1. Si adatom on the B20-type RhSi(110) surface terminated by Si atoms, ideal surface with the energetically preferred termination: r2SCAN + transition-state theory with r2SCAN vibrations (remark: this method missed its lab check on pure metals' adatoms) log10 D_defect (cm²/s) at 300 °C, ∥ [001] -8.2, log10(δD_s / cm³ s⁻¹) at 100 °C along [001], stoichiometric crystal -29.6, log10(δD_s / cm³ s⁻¹) at 300 °C along [001], stoichiometric crystal -22.3, log10(δD_s / cm³ s⁻¹) at 400 °C along [001], stoichiometric crystal -20.3
2. the Ni adatom on Ni/Si-terminated δ-Ni2Si(001), ideal cut, lowest-energy termination: RPBE + transition-state theory with r2SCAN vibrations (remark: the same calculation in r2SCAN missed its lab check on pure metals' adatoms; this ideal face wouldn't be stable in equilibrium) log10 of the defect diffusion coefficient in cm²/s at 300 °C perpendicular to [010] -10.5